Computed values

Compound & System & Theory & Remark & Result \\
\hline
GaN & $\mathrm{N_{Ga}}$ center, charge +2, atom: Ga with 3 N at 1.88 to 1.91 Å, 3.7 Å from the defect & HSE06 ΔSCF on r2SCAN geometries & such values missed their lab check, which had only other elements & ΔBE(Ga 2p) vs. defect-free bulk 1.52 eV \\
T-phase (P42/nmc) Hf$_{0.5}$Zr$_{0.5}$O$_2$ (110) film with 8 layers of metal ions and vacuum on both sides & indexed on a 3.6 × 3.6 × 5.2 Å cell, Hf and Zr in alternate planes, bare & r2SCAN+rVV10 & not checked against measurements; it may have no barrier to the lower form; only metastable; the k-mesh can miss a band edge & ionization energy averaged over both surfaces 7.41 eV; mean electron affinity of the two faces 3.42 eV; calculated E$_{gap}$ (counting any surface states) 3.98 eV \\